crystal  space group  system  measured  functional  result
AuSnBi  C2  -  -  HSE06  DOS near EF (about ±0.2 eV) 0.384 states/eV per atom
Mg2Cd2S3Se  P4/mmm  -  -  HSE06  computed minimum direct band gap 1.803 eV
NiPtAg12  P-1  -  -  PET-OMat-S (machine-learned potential)  B0 100 GPa
fcc Rn  -  -  -  PET-MAD-S 1.6+D3(BJ) (machine-learned potential)  mean atomic volume 66.5 Å3/atom
BaVCl6  R-3  spins parallel  -  BLYP  highest spin magnetic moment among all atomic sites 0.916 Bohr magnetons
InSiTe3  -  sheet, +1.5% biaxial strain in its plane  -  HSE06  computed minimum direct band gap 1.531 eV; reciprocal of the direction-averaged inverse hole effective mass 0.362 m_e; strain energy per atom 4.175 meV/atom; average in-plane stress σ2D (+ tensile, − compressive) 1.032 N/m
TlCuO2  P63/mmc  +3% biaxial strain in (0001), no Poisson relaxation  -  PBEsol  strain energy per atom 13.44 meV/atom; mean biaxial stress (tension positive) 4.643 GPa
CaMoO4  P4/nbm  -  CaMoO4 (powellite, I41/a): refractive index 1.97 (at 589 nm, single listed index)  r2SCAN  photon energy at which the absorption coefficient reaches 10 μm⁻¹ 4.113 eV; reflectance R at λ = 589 nm 15.21 %; n at 589 nm 2.278; optical extinction coefficient at a wavelength of 589 nm 0.000; n at 193 nm 2.203